Simulation summary

Within r²SCAN+U, the (10-12) surface plane of 2H-NiSrO3 (outermost layer 2 O, subsurface SrO, from the bulk band edges) is found to have a VBM depth below vacuum of 6.5 eV.
Within HSE06, the (11-20) surface of CoSc7Cl12 [R-3] (ending in Cl over Cl, from the bulk band edges) is found to have a VBM depth below vacuum of 4.3 eV.
The (010) surface plane of orthorhombic aluminum titanium oxide (Al2TiO5) [Cmc2_1, #36] (outermost layer O, subsurface O and Ti, from the bulk band edges) was studied in r²SCAN, where its VBM depth below vacuum equals 8.6 eV.
Within HSE06, the (112) surface of Hf3GeO8 [I-42m] (ending in O over O and 2 O, from the bulk band edges) is found to have a VBM depth below vacuum of 8.3 eV.
The (150) surface of Sr2Nb2O7 [Cmc21] (ending in SrO2 over Nb, from the bulk band edges) was studied in r²SCAN, where its VBM depth below vacuum equals 6.5 eV.
The (110) surface plane of tetragonal rubidium manganese hydride (Rb3MnH5) [I4/mcm, #140] (outermost layer Rb, subsurface 2 H, from the bulk band edges) was studied in r²SCAN, where its VBM depth below vacuum equals 3.4 eV.
The (120) surface of GeO [Pca21] (ending in Ge over O, from the bulk band edges) was studied in r²SCAN+rVV10, where its VBM depth below vacuum equals 5.1 eV.
Within r²SCAN+U, the (10-1) surface plane of monoclinic lanthanum titanium vanadium oxide (La2TiVO6) [P2_1/c, #14] (outermost layer O, subsurface O and O, from the bulk band edges) is found to have a VBM depth below vacuum of 3.2 eV.
The (110) surface plane of orthorhombic strontium manganese gallium oxide (Sr2MnGaO5) [Ima2, #46] (outermost layer half a plane of Mn, subsurface SrO, from the bulk band edges) was studied in r²SCAN+U, where its VBM depth below vacuum equals 4.3 eV.
The (001) surface plane of tetragonal CdBeGe2P4 [I-4, #82] (outermost layer half a plane of P, subsurface CdGe, from the bulk band edges) was studied in HSE06, where its VBM depth below vacuum equals 5.8 eV.
Within HSE06, the (010) surface plane of triclinic In2(C2O4)(SeO3)2·4H2O [P-1, #2] (outermost layer H, subsurface O, from the bulk band edges) is found to have a VBM depth below vacuum of 7.5 eV.
The (001) surface plane of monoclinic InSiSe3 [C2/m, #12] (outermost layer Se, subsurface Si, from the bulk band edges) was studied in r²SCAN+rVV10, where its VBM depth below vacuum equals 5.4 eV.
The (100) surface plane of orthorhombic barium copper oxide (Ba2Cu2O5) [Pna2_1, #33] (outermost layer O (out of BaO), subsurface Cu, Ba (out of BaO) and O, from the bulk band edges) was studied in r²SCAN, where its VBM depth below vacuum equals 4.8 eV.
The (101) surface plane of triclinic AuPS4 [P-1, #2] (outermost layer S, subsurface 2 S, from the bulk band edges) was studied in HSE06, where its VBM depth below vacuum equals 6.4 eV.
The (100) surface plane of tetragonal barium zirconium nitride (BaZrN2) [P4/nmm, #129] (outermost layer BaZrN2, subsurface BaZrN2, from the bulk band edges) was studied in r²SCAN, where its VBM depth below vacuum equals 2.9 eV.
Within HSE06, the (11-1) surface plane of dolerophanite (Cu2O5S) (outermost layer half a plane of Cu, subsurface O, O, S and CuO2, from the bulk band edges) is found to have a VBM depth below vacuum of 8.0 eV.
The (0001) surface plane of rhombohedral barium holmium oxide (Ba3Ho4O9) [R32, #155] (outermost layer Ho, subsurface 3 O, from the bulk band edges) was studied in HSE06 (remark: 4f levels left out), where its VBM depth below vacuum equals 2.7 eV.
The (20-1) surface plane of monoclinic ordered AgAlTe1.5Se0.5 [C2, #5] (outermost layer Ag, subsurface Se, from the bulk band edges) was studied in r²SCAN+rVV10, where its VBM depth below vacuum equals 5.4 eV.
Within r²SCAN, the (116) surface of Ca2YW2O8(AsO4) [I41/a] (ending in O over O, O and O, from the bulk band edges) is found to have a VBM depth below vacuum of 8.0 eV.
Within r²SCAN+U, the (0001) surface plane of rhombohedral BaCo2P2O8 [R-3, #148] (outermost layer Co, subsurface 3 O, from the bulk band edges) is found to have a VBM depth below vacuum of 6.6 eV.
Within HSE06, the (010) surface plane of triclinic calcium vanadium oxide (CaVO3) [P-1, #2] (outermost layer O, subsurface Ca, from the bulk band edges) is found to have a VBM depth below vacuum of 3.8 eV.
The (101) surface of Ca2CuO3 [Immm] (ending in Ca over O, from the bulk band edges) was studied in HSE06, where its VBM depth below vacuum equals 2.9 eV.
The (0001) surface of CuSbS3 [R-3] (ending in 3 S over Cu, from the bulk band edges) was studied in HSE06, where its VBM depth below vacuum equals 6.3 eV.
Within r²SCAN, the (0001) surface plane of rhombohedral SrHfB2O6 [R-3, #148] (outermost layer half a plane of Sr, subsurface BO3, from the bulk band edges) is found to have a VBM depth below vacuum of 5.0 eV.
The (100) surface of BaCuV2O7 [Pnma] (ending in Ba over 2 O, from the bulk band edges) was studied in r²SCAN, where its VBM depth below vacuum equals 4.5 eV.
Within r²SCAN, the (103) surface of stannite Cu2MnSnSe4 [I-42m] (ending in Cu over Se and Sn, from the bulk band edges) is found to have a VBM depth below vacuum of 5.2 eV.
Within HSE06, the (110) surface plane of double perovskite NbScBa2O6 (outermost layer half a plane of O, subsurface half a plane of O and Ba2ScNbO2, from the bulk band edges) is found to have a VBM depth below vacuum of 7.1 eV.
The (10-1) surface plane of monoclinic silver vanadium oxide (AgV3O8) [P2_1/m, #11] (outermost layer half a plane of Ag, subsurface O, from the bulk band edges) was studied in r²SCAN, where its VBM depth below vacuum equals 6.0 eV.
Within HSE06, the (101) surface plane of tetragonal Cu2Bi2O2TeSe [P4mm, #99] (outermost layer Bi, subsurface Cu, from the bulk band edges) is found to have a VBM depth below vacuum of 3.9 eV.
The (100) surface plane of monoclinic HgAg2SiTe2Se2 [C2, #5] (outermost layer Ag, subsurface Te, from the bulk band edges) was studied in HSE06, where its VBM depth below vacuum equals 5.2 eV.
The (110) surface of Ti3Sn2O10 [Cmm2] (ending in 5 O over Ti2Sn3, from the bulk band edges) was studied in r²SCAN, where its VBM depth below vacuum equals 8.0 eV.
Within r²SCAN+rVV10, the (001) surface plane of orthorhombic BiSeBr [Pnma, #62] (outermost layer Br, subsurface Bi, from the bulk band edges) is found to have a VBM depth below vacuum of 6.7 eV.